Simulation summary

N replacing O, plus added H, near the interface of an amorphous HfO2 layer on amorphous InGa3Zn2O8, within non-crystalline InGa3Zn2O8, 0.6 Å from interface no. 1 / r²SCAN (remark: one site in one model; includes a wider rearrangement of the stack; an unsure charge correction; the passivant doesn't stay bonded at the defect; not checked against measurements) / dissociation energy for release of a free H atom, defect charge q = +5 in both initial and final states: 4.47 eV / H binding energy with E_F at the valence band edge of a-InGa3Zn2O8 (free-atom reference, positive = bound): 5.46 eV / binding energy of H relative to a free H atom (positive if bound), Fermi level at midgap of amorphous InGa3Zn2O8: 4.60 eV
amorphous In-Ga oxide (In:Ga = 1:2), O atom (bonded to 3 Ga; 2.28 Å from the defect) at interstitial H (charge -1; as H on metal; nearest metals In at 1.8 Å, In at 1.9 Å, Ga at 2.6 Å, Ga at 3.0 Å and Ga at 3.1 Å) / r²SCAN (remark: not checked against measurements; a learned potential made the glass; usually not the lowest form at this charge; includes a lasting rearrangement of the glass; without the cell's charged background, about 0.2 eV higher per unit of positive charge; with the core hole its sign may differ) / initial-state O 1s core-level shift (CLS) from the mean O binding energy in the defect-free film: 0.22 eV / defect-induced initial-state shift in the O 1s binding energy of the same atom: -0.33 eV
wurtzite aluminum nitride, C_N–Li_Al center, charge 0, spin 1/2, about Cs symmetry, nucleus: Al with 3 N at 1.84 to 2.01 Å, 1 C at 1.90 Å and 2 Al at 2.53 Å, 1.9 Å from the atom with the most spin / HSE06 (remark: this charge is never the stable one) / ²⁷Al quadrupolar coupling constant: 17.6 MHz / EFG asymmetry parameter η: 0.01 / Voronoi spin population of the atom: 0.005 electrons / integrated s spin density inside the atomic PAW sphere: -0.004 electrons / atomic p spin population ρ_p (PAW sphere): -0.005 electrons / integrated d spin density inside the atomic PAW sphere: 0.005 electrons
β-Ga2O3 [C2/m], F on O's site next to Li on Ga's site, charge -1, on the O site with 3 Ga at 1.84 to 1.94 Å and the Ga site with 4 O at 1.84 to 1.87 Å, atom: O with 2 Ga at 1.78 to 1.84 Å and 1 Li at 1.84 Å, 1.8 Å from the defect / HSE06 ΔSCF on r2SCAN geometries (remark: such values missed their lab check) / ΔE_B(O 1s) relative to the same site in the perfect lattice: -1.72 eV / O 1s core-level shift with respect to the site-averaged pristine bulk value: -1.59 eV